DFT (PBEsol) gives Al2Ga2N3As (space group P3m1, trigonal) (+1% biaxial strain in the (0001) plane) a frequency of the lowest Γ-point optical mode (negative values denote imaginary frequencies) of 51.61 cm-1.
DFT (r2SCAN) gives Zn4MgO5 (space group I4/mmm, tetragonal) (+0.75% biaxial strain in the (100) plane) an average lattice thermal conductivity at room temperature of 9.917 W m-1 K-1, a κph(300 K) perpendicular to the c axis of 10.71 W m-1 K-1 and an average lattice thermal conductivity of the isotopically pure crystal at room temperature of 10.03 W m-1 K-1.